Calculated properties

- A-La2O3, vacancy–hafnium defect pair (VLa–HfLa), lowest-energy configuration for each charge state: hybrid DFT (HSE06) (remark: the supercell may bias an open shell's anisotropy; not checked against measurements) dE_f/dε_∥ ((001) biaxial strain, tension positive, charge state -3, EF = E_VBM) -148 meV/%, dE_f/dε for uniaxial stress ∥ [100] (ε > 0 in tension, q = -3, EF = E_VBM, min. over orientations) -48 meV/%, upper limit over orientations of the formation energy vs. tensile strain slope, uniaxial stress along [100], charge -3, Fermi energy at the valence band edge -12 meV/%
- m-HfO2, strontium–nitrogen defect pair (SrHf–NO), lowest-energy configuration for each charge state: hybrid DFT (HSE06) (remark: the supercell may bias an open shell's anisotropy; not checked against measurements) dE_f/dε_∥ ((001) biaxial strain, tension positive, charge state +2, EF = E_VBM) -201 meV/%, rate of change of formation energy with axial tensile strain, stress applied along [100] only, charge +2, electron chemical potential at the valence band maximum -29 meV/%
- ZnTe, vacancy–vacancy defect pair (VZn–VZn), lowest-energy configuration for each charge state: hybrid DFT (HSE06) (remark: the pair may not be bound; not checked against measurements) min. slope of formation energy vs. (001) biaxial tensile strain across orientational variants of the defect, q = -4, EF = VBM 65 meV/%, (dE_f/dε_∥)_max over orientations, (001) biaxial strain, tension positive, q = -4, EF = E_VBM 80 meV/%, dE_f/dε for uniaxial stress ∥ [110] (ε > 0 in tension, q = -4, EF = E_VBM, min. over orientations) 32 meV/%, upper limit over orientations of the formation energy vs. tensile strain slope, uniaxial stress along [110], charge -4, Fermi energy at the valence band edge 44 meV/%
- low quartz (SiO2), hafnium–hafnium defect pair (HfSi–HfSi), lowest-energy configuration for each charge state: DD-r2SCAN (remark: the supercell may bias an open shell's anisotropy; not checked against measurements) dE_f/dε_∥ ((001) biaxial strain, tension positive, charge state -1, EF = E_VBM) -204 meV/%, dE_f/dε for uniaxial stress ∥ [100] (ε > 0 in tension, q = -1, EF = E_VBM, min. over orientations) -143 meV/%, upper limit over orientations of the formation energy vs. tensile strain slope, uniaxial stress along [100], charge -1, Fermi energy at the valence band edge -52 meV/%
- cubic Y2O3 (Ia-3), Fe on Y's site, in its lowest form at each charge: hybrid DFT (HSE06) (remark: the supercell may bias an open shell's anisotropy; not checked against measurements) min. slope of formation energy vs. (001) biaxial tensile strain across orientational variants of the defect, q = -1, EF = VBM 37 meV/%, (dE_f/dε_∥)_max over orientations, (001) biaxial strain, tension positive, q = -1, EF = E_VBM 49 meV/%, dE_f/dε for uniaxial stress ∥ [110] (ε > 0 in tension, q = -1, EF = E_VBM, min. over orientations) 3 meV/%, upper limit over orientations of the formation energy vs. tensile strain slope, uniaxial stress along [110], charge -1, Fermi energy at the valence band edge 30 meV/%
- cubic Sc2O3, nitrogen–fluorine defect pair (NO–FO), lowest-energy configuration for each charge state: hybrid DFT (HSE06) (remark: the supercell may bias an open shell's anisotropy; not checked against measurements) min. slope of formation energy vs. (001) biaxial tensile strain across orientational variants of the defect, q = -1, EF = VBM -99 meV/%, (dE_f/dε_∥)_max over orientations, (001) biaxial strain, tension positive, q = -1, EF = E_VBM -76 meV/%, dE_f/dε for uniaxial stress ∥ [110] (ε > 0 in tension, q = -1, EF = E_VBM, min. over orientations) -49 meV/%, upper limit over orientations of the formation energy vs. tensile strain slope, uniaxial stress along [110], charge -1, Fermi energy at the valence band edge -9 meV/%
- MgO (Fm-3m), Na on Mg's site next to Na on Mg's site, in its lowest form at each charge: DD-r2SCAN (remark: the supercell may bias an open shell's anisotropy; not checked against measurements) min. slope of formation energy vs. (001) biaxial tensile strain across orientational variants of the defect, q = -1, EF = VBM -183 meV/%, (dE_f/dε_∥)_max over orientations, (001) biaxial strain, tension positive, q = -1, EF = E_VBM -160 meV/%, dE_f/dε for uniaxial stress ∥ [110] (ε > 0 in tension, q = -1, EF = E_VBM, min. over orientations) -96 meV/%, upper limit over orientations of the formation energy vs. tensile strain slope, uniaxial stress along [110], charge -1, Fermi energy at the valence band edge -54 meV/%
- rutile SnO2 (P42/mnm), Au on Sn's site, in its lowest form at each charge: DD-r2SCAN (remark: the spin is unsure; the supercell may bias an open shell's anisotropy; not checked against measurements) dE_f/dε_∥ ((001) biaxial strain, tension positive, charge state -1, EF = E_VBM) -76 meV/%, rate of change of formation energy with axial tensile strain, stress applied along [100] only, charge -1, electron chemical potential at the valence band maximum -15 meV/%
- θ-Al2O3 (C2/m), Hf on Al's site next to Mg on Al's site, in its lowest form at each charge: DFT (r2SCAN) (remark: the supercell may bias an open shell's anisotropy; not checked against measurements) dE_f/dε_∥ ((001) biaxial strain, tension positive, charge state -1, EF = E_VBM) -400 meV/%, rate of change of formation energy with axial tensile strain, stress applied along [100] only, charge -1, electron chemical potential at the valence band maximum -99 meV/%
- rutile GeO2 (P42/mnm), mercury substitutional on germanium (HgGe), lowest-energy configuration for each charge state: DD-r2SCAN (remark: the supercell may bias an open shell's anisotropy; not checked against measurements) dE_f/dε_∥ ((001) biaxial strain, tension positive, charge state -1, EF = E_VBM) -357 meV/%, rate of change of formation energy with axial tensile strain, stress applied along [100] only, charge -1, electron chemical potential at the valence band maximum -93 meV/%
- monoclinic ZrO2 (P21/c), molybdenum substitutional on zirconium (MoZr), lowest-energy configuration for each charge state: hybrid DFT (HSE06) (remark: the supercell may bias an open shell's anisotropy; not checked against measurements) strain derivative of the formation energy in charge state 0 under tensile biaxial strain in the (001) plane 50 meV/%, strain derivative of the defect formation energy under uniaxial tension along [100], charge state 0 11 meV/%
- rhombohedral perovskite LaAlO3, strontium–fluorine defect pair (SrLa–FO), lowest-energy configuration for each charge state: DD-r2SCAN (remark: rough, as the host's stress is far from linear; the supercell may bias an open shell's anisotropy; depends on the cell's size; not checked against measurements) dE_f/dε_∥ ((001) biaxial strain, tension positive, charge state +1, EF = E_VBM) 92 meV/%, dE_f/dε for uniaxial stress ∥ [100] (ε > 0 in tension, q = +1, EF = E_VBM, min. over orientations) -45 meV/%, upper limit over orientations of the formation energy vs. tensile strain slope, uniaxial stress along [100], charge +1, Fermi energy at the valence band edge 72 meV/%
- ordered Hf0.5Zr0.5O2 (Pc), nitrogen–gallium defect pair (NO–GaHf), ordered alloy, lowest-energy configuration for each charge state: DFT (r2SCAN) (remark: the supercell may bias an open shell's anisotropy; not checked against measurements) dE_f/dε_∥ ((001) biaxial strain, tension positive, charge state +1, EF = E_VBM) -37 meV/%, rate of change of formation energy with axial tensile strain, stress applied along [100] only, charge +1, electron chemical potential at the valence band maximum -3 meV/%
- β-Ga2O3, iron–chlorine defect pair (FeGa–ClO), lowest-energy configuration for each charge state: DD-r2SCAN (remark: the supercell may bias an open shell's anisotropy; not checked against measurements) dE_f/dε_∥ ((001) biaxial strain, tension positive, charge state +1, EF = E_VBM) -134 meV/%, rate of change of formation energy with axial tensile strain, stress applied along [100] only, charge +1, electron chemical potential at the valence band maximum -18 meV/%
- HfSiO4 (I41/amd), Si on Hf's site next to interstitial H, in its lowest form at each charge: hybrid DFT (HSE06) (remark: the supercell may bias an open shell's anisotropy; not checked against measurements) dE_f/dε_∥ ((001) biaxial strain, tension positive, charge state +2, EF = E_VBM) 243 meV/%, dE_f/dε for uniaxial stress ∥ [100] (ε > 0 in tension, q = +2, EF = E_VBM, min. over orientations) 36 meV/%, upper limit over orientations of the formation energy vs. tensile strain slope, uniaxial stress along [100], charge +2, Fermi energy at the valence band edge 196 meV/%
- c-In2O3, nitrogen–magnesium defect pair (NO–MgIn), lowest-energy configuration for each charge state: hybrid DFT (HSE06) (remark: the supercell may bias an open shell's anisotropy; not checked against measurements) min. slope of formation energy vs. (001) biaxial tensile strain across orientational variants of the defect, q = +2, EF = VBM -82 meV/%, (dE_f/dε_∥)_max over orientations, (001) biaxial strain, tension positive, q = +2, EF = E_VBM 8 meV/%, dE_f/dε for uniaxial stress ∥ [110] (ε > 0 in tension, q = +2, EF = E_VBM, min. over orientations) -34 meV/%, upper limit over orientations of the formation energy vs. tensile strain slope, uniaxial stress along [110], charge +2, Fermi energy at the valence band edge 25 meV/%
- orthorhombic Si2N2O (Cmc21), carbon–boron defect pair (CN–BSi), lowest-energy configuration for each charge state: DFT (r2SCAN) (remark: the supercell may bias an open shell's anisotropy; not checked against measurements) dE_f/dε_∥ ((001) biaxial strain, tension positive, charge state -1, EF = E_VBM) 38 meV/%, rate of change of formation energy with axial tensile strain, stress applied along [100] only, charge -1, electron chemical potential at the valence band maximum 16 meV/%
- sphalerite (ZnS), vacancy–chlorine defect pair (VS–ClS), lowest-energy configuration for each charge state: hybrid DFT (HSE06) (remark: not checked against measurements) min. slope of formation energy vs. (001) biaxial tensile strain across orientational variants of the defect, q = +1, EF = VBM 2 meV/%, (dE_f/dε_∥)_max over orientations, (001) biaxial strain, tension positive, q = +1, EF = E_VBM 40 meV/%, dE_f/dε for uniaxial stress ∥ [110] (ε > 0 in tension, q = +1, EF = E_VBM, min. over orientations) -13 meV/%, upper limit over orientations of the formation energy vs. tensile strain slope, uniaxial stress along [110], charge +1, Fermi energy at the valence band edge 53 meV/%